DFT results

Q: What does PBEsol ΔSCF on r2SCAN+rVV10 geometries give for a surface O atom (bonded to Hf, and to Mo of the adsorbate; 0.7 Å above the adsorbate-free surface's top heavy atom) beside reacted MoF6 (split into F5Mo (on O) and F (on Hf)) on aminated monoclinic HfO2(001), with 3.8 bridging NH2 and 3.8 bridging OH per nm² (coverage 0.95 per nm²) (remark: its lab check passed, but had no case like this; the surface is metastable, as it has a lower form; other products may be lower; less sure, as electrons probably drifted into a level that the hole pulls down)?
A: The O 1s BE (vs. E_vac of the adsorbate-free surface, one-point calibration to experiment) is 535.86 eV and the ΔBE(O 1s) vs. the substrate peak is 1.05 eV.